Calculated properties

| compound | case | functional | remark | result |
|---|---|---|---|---|
| the reaction NBN* → BN* + N* on Rh(111) | - | r2SCAN+rVV10//rev-vdW-DF2 | not checked against measurements; the slab's lower magnetic state isn't used | energy of reaction with all species adsorbed separately -0.40 eV |
| HCOOH* + Cl* → HCOO* + HCl* on Ir(111) | - | RPBE//rev-vdW-DF2 | not checked against measurements | energy of reaction with all species adsorbed separately 0.53 eV |
| O-precovered Ru(0001) (7.9 × 10¹⁴ O cm⁻²): H2* → 2 H* | slab area 1.02 × 10⁻¹⁴ cm² per cell | r2SCAN+rVV10//rev-vdW-DF2 | not checked against measurements | energy of reaction with all species adsorbed separately -0.12 eV |
| amorphous SiO2 with 4.1 OH per nm² | reaction O-H* + Hf(OtBu)4 → O-Hf(OtBu)3* + tBuOH (Hf(OtBu)4 = tetrakis(tert-butoxo)hafnium) at a full inhibitor layer of acetic acid (bound by AcOH + OH* → C2H3O2* + H2O; 3.4 per nm²), less one molecule per cell,, 1.45 nm² cell | HSE06-D3(BJ)//r2SCAN+rVV10 | not checked against measurements; one patch of a glass that a learned potential made; the separated products may be too high; the slab has a lower form | ΔE_r for non-interacting reactants going to non-interacting products -0.88 eV |